[r2SCAN+rVV10] Sr2CoN2 (No. 139): enthalpy of formation = -0.73 eV atom⁻¹
[r2SCAN] lithium metaplumbate (No. 15): enthalpy of formation = -1.58 eV atom⁻¹